First-principles data

r2SCAN-D4//ωB97X-D3(BJ) predicts that the gas-phase protolysis Pt(MeCp)(CH3)3 + CH3OH → Pt(CH3O)(CH3)3 + MeCpH (MeCpH: 1-methylcyclopentadiene) (remark: the same calculation in ωB97M-V missed its lab check on activation energies; the saddle lies below the separated products) has an activation enthalpy at 298 K relative to the separated reactants on the singlet surface of 51.9 kJ/mol.